Formula, Space group, Functional, Remark, Result
Sc4Pt3Sn, "R-3m, #166", DFT-r2SCAN, -, DOS at the Fermi level 0.58 per eV per atom
C24H18Cl2N2PdS2, "P-1, #2", r²SCAN+rVV10, -, 2p orbital population per N atom (occupied states) 3.7; normalized first moment of the occupied N 2p projected density of states about the VBM -6.72 eV; 1s orbital population per H atom (occupied states) 0.7; normalized first moment of the occupied H 1s projected density of states about the VBM -6.61 eV; 4d orbital population per Pd atom (occupied states) 9.0; normalized first moment of the occupied Pd 4d projected density of states about the VBM -2.37 eV
Ca2PdPt3Sb4, "P-4m2, #115", DFT-r2SCAN, -, formation energy per atom -0.78 eV per atom
KCuMnCl6, "C2, #5", r²SCAN+U+rVV10, -, formation energy per atom -1.30 eV per atom
LaOsGe3, I4mm, DFT-r2SCAN, -, mean imaginary dielectric constant ε₂ due to interband transitions at wavelengths of 800 to 2500 nm 21
NaFeNbSe3, P21/m, DFT-r2SCAN, -, hole mass along the b-axis 0.44 m_0; hole effective mass mh* at 4° to the [101] axis 6.0 m_0; hole effective mass mh* at 16° to the [10−1] axis 31 m_0
MnGeF6, Fm-3m, r²SCAN+U shifted to the HSE06 gap, -, photon energy hν at the 10 per micron onset of direct absorption 6.52 eV; direct-transition absorption coefficient α(589 nm) 0.00 per μm; ideal PCE at 0.5 μm absorber thickness (direct transitions only) 0.0 %
La3Cu4Sn4, "Immm, #71", DFT-r2SCAN, -, mean Bader basin volume V_Bader of La 23.1 Å3; mean Bader basin volume V_Bader of Cu 17.3 Å3; mean Bader basin volume V_Bader of Sn 28.4 Å3
Ra2CrPaO6, "Fm-3m, #225", r²SCAN+U, -, max. NQR freq. (O) 0.502 MHz
YScCSe, "P-6m2, #187", DFT-r2SCAN, -, wavelength of the dip in reflectivity 410 nm; reflectance at the local minimum of the reflection spectrum 26 %
Na3TlAt4, "Cmmm, #65", r²SCAN+rVV10, -, energy above the ground-state hull 16 meV atom⁻¹; calculated density 6.06 g cm⁻³; formation energy with SOC -0.954 eV per atom
Sr2Pd3Sn, "R-3m, #166", DFT-r2SCAN, -, imaginary part of the dielectric constant due to interband transitions at 3 eV 6.8; imaginary part of the dielectric constant due to interband transitions at 5 eV 5.9
CrPTe, "P213, #198", DFT-r2SCAN, -, 3d orbital population per Cr atom (occupied states) 4.8; normalized first moment of the occupied Cr 3d projected density of states about the VBM -1.89 eV; 3p orbital population per P atom (occupied states) 3.8; normalized first moment of the occupied P 3p projected density of states about the VBM -2.67 eV; 5s orbital population per Te atom (occupied states) 1.8; normalized first moment of the occupied Te 5s projected density of states about the VBM -11.35 eV
K2AgPuCl8, "P2/m, #10", r²SCAN+rVV10, -, electron DOS effective mass 2.7 m_0; CB effective density of states at 300 K 1.1e+20 per cm³; energy offset of the next same-spin conduction band 0.44 eV; energy separation to the opposite-spin conduction band minimum 1.61 eV; hole eff. mass 4.0 m_0; hole DOS effective mass 4.8 m_0
La2Mn3CuGe4, "P-4m2, #115", DFT-r2SCAN, -, average partial charge on lanthanum by Bader partitioning 1.50 e; average partial charge on manganese by Bader partitioning 0.46 e; average partial charge on copper by Bader partitioning -0.20 e; average partial charge on germanium by Bader partitioning -1.05 e
Gd3Cu4Sn4, "Immm, #71", DFT-r2SCAN, "metallic, and in good metals electrons carry most of the heat", bulk/shear modulus ratio 1.62; longitudinal sound velocity vL 4.28 km s⁻¹; transverse sound velocity 2.49 km s⁻¹; Debye sound velocity vD 2.76 km s⁻¹; Debye temperature 299 K; amorphous limit of the lattice thermal conductivity 0.68 W/m·K
CeCrP2N6, "C2/c, #15", DFT-r2SCAN, -, DOS at the Fermi level 0.20 per eV per atom
Sc4MnPt5, "P4/mmm, #123", DFT-r2SCAN, -, wavelength of the dip in reflectivity 420 nm; reflectance at the local minimum of the reflection spectrum 21 %
C12H12AuClF6N3P, "P-1, #2", r²SCAN+rVV10, -, calculated Eg (direct) 2.16 eV; calculated band gap including spin-orbit coupling 2.18 eV
Sr2NbN3, "C2/c, #15", DFT-r2SCAN, -, G-modulus 40.7 GPa; Young's modulus 104 GPa; ν 0.28; calculated density 4.85 g cm⁻³; K 76.9 GPa; AU 0.35
VMo3Rh6, "P21/m, #11", DFT-r2SCAN, -, distance between the nearest vanadium and molybdenum atoms 2.63 Å; distance between the nearest vanadium and rhodium atoms 2.64 Å; distance between the nearest molybdenum and rhodium atoms 2.66 Å; minimum Rh–Rh interatomic distance 2.66 Å
La4IrPd, "C2/c, #15", DFT-r2SCAN, -, mean Bader basin volume V_Bader of La 30.1 Å3; mean Bader basin volume V_Bader of Ir 36.4 Å3; mean Bader basin volume V_Bader of Pd 35.4 Å3
Ca2AcSnN, P4/mmm, r²SCAN+rVV10, -, imaginary part of the dielectric constant due to interband transitions at 3 eV 13; imaginary part of the dielectric constant due to interband transitions at 5 eV 5.5
V6CoGe, "Pm-3, #200", DFT-r2SCAN, -, V-site Vzz -3.30 ×10²¹ V/m²; asymmetry parameter of the electric field gradient at V 0.82; size of the V NMR quadrupolar coupling CQ 4.15 MHz; max. NQR freq. (V) 0.825 MHz; Co-site Vzz 1.14 ×10²¹ V/m²; asymmetry parameter of the electric field gradient at Co 0.42